DFT-r2SCAN run on LaPd4Zn6 in P-6m2 finished: resistivity × MFP, worst axis = 23.0 ×10⁻¹⁶ Ω m²
DFT-r2SCAN run on Pu2TcIn in P4/mmm finished: principal component of the electric field gradient at the technetium site = 9.89 ×10²¹ V/m², asymmetry parameter of the electric field gradient at Tc = 0.00, abs(CQ) for Tc = 30.8 MHz, maximum technetium nuclear quadrupole resonance (NQR) frequency = 5.14 MHz, principal component of the electric field gradient at the indium site = -14.6 ×10²¹ V/m², asymmetry parameter of the electric field gradient at In = 0.00
DFT-r2SCAN run on Sc4Ta2Ga3C3 in C2/c finished: average volume of scandium atoms by Bader partitioning = 10.7 Å^3, average volume of tantalum atoms by Bader partitioning = 14.5 Å^3, average volume of gallium atoms by Bader partitioning = 24.7 Å^3, average volume of carbon atoms by Bader partitioning = 14.8 Å^3
DFT-HSE06 run on MgMn2O8 in P-3m1 finished: calculated bandgap energy = 2.74 eV
DFT-r2SCAN run on La6Mg5Al in Cmmm finished: elastic modulus c44 = 37.8 GPa, elastic modulus c55 = 37.1 GPa, elastic modulus c66 = 9.7 GPa
DFT-r2SCAN run on BaLaMg2Co in P4/mmm finished: volume dependence of the magnetic moment, ∂ln m/∂ln V = 5.05, bulk modulus −V(∂P/∂V) = 30.0 GPa
DFT-r2SCAN run on FeSi64 in P-43m finished: ΔHf = 0.02 eV per atom
DFT-r2SCAN run on BaAuAl2 in Cmcm finished: hyperbolic bandwidth = 0.00 eV, mean imaginary dielectric constant ε₂ due to interband transitions at wavelengths of 800 to 2500 nm = 26
DFT-r2SCAN run on BaAu2GaSi in P4/nmm finished: interband ε2 at 0.5 eV = 51, interband ε2 at 0.75 eV = 34, interband ε2 at 1 eV = 27, interband ε2 at 1.25 eV = 18, interband ε2 at 1.5 eV = 15, interband ε2 at 2 eV = 18
r2SCAN+rVV10 run on RhSnTe4 in C2/m finished: CIE L* = 76, CIE a* = 0.00, b* = -5, chroma in the CIE L*a*b* colour space = 5
r2SCAN+rVV10 run on CsAgCl3 in I4/mmm finished: average volume of cesium atoms by Bader partitioning = 35.0 Å^3, average volume of silver atoms by Bader partitioning = 15.9 Å^3, average volume of chlorine atoms by Bader partitioning = 27.8 Å^3
DFT-r2SCAN run on ZrCrP in P4/nmm finished: average volume of zirconium atoms by Bader partitioning = 14.8 Å^3, average volume of chromium atoms by Bader partitioning = 11.5 Å^3, average volume of phosphorus atoms by Bader partitioning = 20.1 Å^3
r2SCAN shifted to the HSE06 gap run on AgScS2 in P3m1 finished: ordinary-ray index of refraction at a wavelength of 589 nm = 2.77, nc(589 nm) = 2.89
DFT-r2SCAN run on PbCuF5 in C2/c finished: electron effective mass at 4° from [10−1] = 1.8 m0, electron effective mass at 7° from [101] = 2.6 m0, electron effective mass along [010] = 3.5 m0
r2SCAN+rVV10 run on Tl2Ca3F8 in C2/m finished: E_hull = 128 meV atom⁻¹, atomisation energy per atom = 4.84 eV per atom, crystal density = 4.49 g/cm3, formation energy per atom including spin-orbit coupling = -3.393 eV per atom
r2SCAN+rVV10 run on C15H10Cl2O2 in P-1 finished: calculated bandgap energy = 1.84 eV